Computed values

Crystal	Space group	System	Functional	Result
GeSi$_{7}$C$_{8}$	R3m	+1.6% biaxial strain in the (0001) plane	r²SCAN+rVV10	hole mass (harmonic mean over directions) 0.628 m_e; energy relative to the unstrained cell 9.875 meV/atom; mean in-plane stress, positive in tension 9.126 GPa
CdZn$_{3}$S$_{3}$Se	P3m1	-	optB88-vdW	hole mass (harmonic mean over directions) 0.324 m_e